According to HSE12+SOC, Hf1 Nb1 Te6 Zr1 in P3m1 has a DOS within ~0.2 eV of EF of 0.315 states/eV per atom.